Computed values

Ga₂AlAs₃ [Imm2], (010) surface, slab thickness = 18.1 Å | HSE06@PBE | ionization energy: 5.45 eV
LuYO₃ [P3m1], (112̄0) surface, slab thickness = 3.6 Å | HSE06@PBE | ionization energy: 6.02 eV
In₂GaAlAs₄ [Cm], (010) surface, slab thickness = 4.2 Å | HSE06@PBE | ionization energy: 5.61 eV
ZrO2 [P42/nmc], (100) surface, 5.4 Å film | DFT-PBE | ionization energy: 4.69 eV